DFT results

formula; symmetry; case; method; remark; result
CuScSrTe3; P21/m; neutral Te(Cu), simulation box of 24 atoms; r²SCAN; -; "mean radial shift ⟨Δr⟩ of the defect's first neighbours (negative if inward) 0.377 Å; maximum atomic displacement in the host lattice 2.309 Å"
Ag4CuMg5; P4/mmm; In(Ag) (8-fold site), on 1 of 16 sublattice sites; r2SCAN+rVV10; doubtful: it includes the strain energy of another functional's geometry; ΔE_sub 0.25 eV
GeS4Se6Sn4; P3m1; neutral Se(Sn) (site 2 of 4), simulation box of 45 atoms; r2SCAN+D3(BJ); -; "calculated largest eigenvalue gap in the neighborhood of the Fermi level 0.385 eV; calculated energy separation between the highest filled and lowest empty states 0.385 eV"
O3TiV; P1; Hf(Ti) (site 3 of 4), on 1 of 8 sublattice sites; GGA-PBEsol; "not the ground state; doubtful: the cell isn't fully relaxed"; ΔE_sub -0.20 eV
CO2Ti6; Pnnm; neutral C(i), simulation box of 36 atoms; HSE; doubtful: a label or description may not fit the structure that was computed; density of states within about 0.4 eV of the Fermi energy 0.423 states/eV per atom
Ca2Cl2Te; P-3m1; Br(Te), on 1 of 6 sublattice sites; GGA-PBEsol; doubtful; net spin magnetization integrated over the cell 1 Bohr magnetons
CuPdSn; I4/mmm; neutral Sn(Pd), 30-atom cell, μ_i = μ_i(pure element); r²SCAN; -; defect formation energy 1.40 eV
AsB5P2Sb2 (100) surface; C2; 7.7 Å slab; GGA-PBEsol; -; ionization potential 4.81 eV
Cu3Mg2Ni; R-3m; Zn(Mg), on 1 of 8 sublattice sites; BLYP; doubtful: it includes the strain energy of another functional's geometry; ΔE_sub 0.49 eV
BiKMg2RbSb; Imm2; -; r²SCAN; -; mean bond length at the Sb site for 4-fold coordination 2.931 Å
Ge7Si7Sn2; Pm; As(Sn) (next to 3 Ge and 1 Si), on 1 of 4 sublattice sites; GGA-PBEsol; -; calculated energy separation between the highest filled and lowest empty states 0.000 eV
BaGe2Mg2; I4/mmm; -; MS2; -; density of states within about 0.4 eV of the Fermi energy 0.291 states/eV per atom